hexagonal RhMo in P-6m2, no. 187
functional: GGA-PBEsol
unit-cell edge length a: 2.744 Å
c-axis lattice parameter: 4.389 Å
ρ: 11.54 g cm⁻³
mean nearest-neighbour distance: 2.707 Å
shortest interatomic distance: 2.707 Å

LiAlBr4 in Cmmm
functional: GGA-PBEsol
unit-cell edge length a: 8.386 Å
cell length b: 9.595 Å
c-axis lattice parameter: 3.731 Å

ZrTaSe4, sheet
functional: GGA-PBE
unit-cell edge length a: 3.630 Å
cell length b: 6.317 Å
mean nearest-neighbour distance: 2.632 Å
thickness d from the bottommost to the topmost atom: 3.278 Å
average distance d_avg from Zr to the 6 nearest atoms: 2.692 Å

hexagonal PbCdSc₄ in P-6m2, no. 187
functional: GGA-PBEsol
unit-cell edge length a: 5.007 Å
c-axis lattice parameter: 6.184 Å
ρ: 6.177 g cm⁻³
mean nearest-neighbour distance: 2.951 Å
shortest interatomic distance: 2.891 Å

monoclinic Pt₂GeSi in Pm, no. 6, aluminum dopant on a germanium site (Al_Ge) (site 4 of 4), sublattice concentration 1/8
functional: r²SCAN
unit-cell edge length a: 8.303 Å
cell length b: 3.637 Å
c-axis lattice parameter: 8.324 Å
doped-site bond distance d_avg, averaged over the 8 nearest neighbours: 2.664 Å
ΔV/V (per-atom volumes): -0.454 %

coesite (SiO2) in C2/c, B substituting for Si (site 2 of 2), 1 in 8
functional: GGA-PBEsol
unit-cell edge length a: 7.093 Å
cell length b: 12.31 Å
c-axis lattice parameter: 7.084 Å
doped-site bond distance d_avg, averaged over the 4 nearest neighbours: 1.460 Å
ΔV/V (per-atom volumes): -3.386 %

trigonal Al₃Ga₅N₈ in P3m1, no. 156, mercury dopant on a gallium site (Hg_Ga) (site 2 of 5), sublattice concentration 1/15
functional: GGA-PBE
unit-cell edge length a: 3.196 Å
c-axis lattice parameter: 20.87 Å
doped-site bond distance d_avg, averaged over the 4 nearest neighbours: 2.232 Å
ΔV/V (per-atom volumes): 1.701 %

monoclinic NaOH
functional: GGA-PBEsol
unit-cell edge length a: 3.416 Å
cell length b: 3.381 Å
c-axis lattice parameter: 5.687 Å
ρ: 2.114 g cm⁻³
mean nearest-neighbour distance: 1.428 Å
conventional unit cell angle β: 106.8 deg
expt.: NaOH (Cmcm): density 2.03 g/cm³